A sheet of SbAsTe3 (C2/m) (1 layer) was studied in rVV10, where its ionization potential (IP) equals 4.98 eV.

Within vdW-DF2, a (11-20)-oriented surface of Ga3BN3P (P3m1) (7.9 Å film) is found to have an ionization potential (IP) of 5.56 eV.

A (11-20)-oriented surface of Na6AsBi (P-6m2) (10.5 Å film) was studied in r2SCAN meta-GGA, where its ionization potential (IP) equals 3.39 eV.

Within HSE06 hybrid DFT, a (100)-oriented surface of LiCe2O3H (Immm) (6.9 Å film) is found to have an ionization potential (IP) of 2.04 eV.

A (001)-oriented surface of MoSi2O6 (C2/c) (9.7 Å film) was studied in DFT (PBEsol), where its ionization potential (IP) equals 6.96 eV.

A (100)-oriented surface of LaAgOSe (P4/nmm) (4.1 Å film) was studied in HSE06 hybrid DFT, where its ionization potential (IP) equals 4.96 eV.

A (11-20)-oriented surface of sodium neodymium selenide NaNdSe2 (R-3m) (4.2 Å film) was studied in DFT (PBEsol), where its ionization potential (IP) equals 4.48 eV.

The (11-20) surface of YLuO3 (R3c) (11.4 Å film) was studied in WC, where its ionization potential (IP) equals 5.42 eV.